Computed values

- Ni6Ge2Si (P-62m), +2% biaxial strain in the (0001) plane: DFT (PBEsol) resistivity from phonons at 300 K (in the basal plane) 15.56 μΩ cm, resistivity from phonons at 300 K (along c) 11.15 μΩ cm, electron-phonon coupling constant λ 0.201, electrons' mean free path at 300 K 12.28 nm
- MoZnAl2 (I4/mmm): r2SCAN meta-GGA (remark: doubtful) resistivity from phonons at 300 K (in the basal plane) 13.05 μΩ cm, resistivity from phonons at 300 K (along c) 15.74 μΩ cm, electron-phonon coupling constant λ 0.060, electrons' mean free path at 300 K 52.91 nm